Calculated properties

Hf2GaGe in #11, (10-1) facet | r2SCAN meta-GGA | E_vac − E_F: 4.7 eV
AgTe5 in #63, (110) facet | r²SCAN+rVV10 | E_vac − E_F: 4.8 eV
NdPdSb in #194, (10-13) facet | r2SCAN meta-GGA | E_vac − E_F: 3.0 eV
LaGdO2 in #141, (211) facet | r2SCAN meta-GGA | E_vac − E_F: 2.8 eV
Ti2NbSn in Cmcm, (010) surface | r2SCAN meta-GGA | E_vac − E_F: 4.5 eV
TbDy2Pd in #62, (021) facet | r2SCAN meta-GGA | E_vac − E_F: 3.2 eV
alpha-NbPt3, (021) facet | DFT (PBEsol) | E_vac − E_F: 5.1 eV
Ba2MgAl7 in C222, (001) surface | r²SCAN+rVV10 | E_vac − E_F: 3.5 eV
VW in #65, (011) facet | r2SCAN meta-GGA | E_vac − E_F: 4.0 eV
Sr2RuTaO6 in C2/m, (31-1) surface | r2SCAN meta-GGA | E_vac − E_F: 4.2 eV
La2Pd2Al in #15, (11-1) facet | r2SCAN meta-GGA | E_vac − E_F: 3.0 eV
ThW2Si2C in P4/mmm, (001) surface | r2SCAN meta-GGA | E_vac − E_F: 3.0 eV
Ta3Rh in #223, (310) facet | DFT (PBEsol) | E_vac − E_F: 4.3 eV
Mo3N2 in #71, (130) facet | r²SCAN+rVV10 | E_vac − E_F: 4.0 eV
CsAu3Si2 in #59, (111) facet | r2SCAN meta-GGA | E_vac − E_F: 3.5 eV
β-MoB in #63, (130) facet | r2SCAN meta-GGA | E_vac − E_F: 4.7 eV